DFT results

K<sub>2</sub>Zn<sub>5</sub>As<sub>4</sub> [Cmcm] by HSE06 => calculated band gap 1.07 eV
CoSn<sub>4</sub> [P4/mmm] by r2SCAN => calculated band gap 0.00 eV
Mn<sub>2</sub>Se<sub>2</sub>S [R-3m] by HSE06 => calculated band gap 0.00 eV
Zn<sub>4</sub>MnTe<sub>4</sub>Se [I-4] by HSE06 => calculated band gap 2.44 eV